| Formula | System | Functional | Remark | Energy of substitutional Pt above the most favourable Pt configuration there [eV] | Relative stability of the Pt_Rh–V_Rh pair (energy above the most stable Pt state there) [eV] | ΔE_int for Pt (interstitial or interstitialcy, relative to the most stable Pt state there) [eV] |
|---|---|---|---|---|---|---|
| Pt diffusion along the coincidence-site-lattice interface between Rh(111) and O-terminated α-quartz SiO2(0001) | 13:4 surface unit cells, twist angle 13.9°, in-plane strain in SiO2 of -1.5% and -1.5% | r2SCAN | this method missed its lab check; an idealized interface | 0.00 | 0.35 | 0.76 |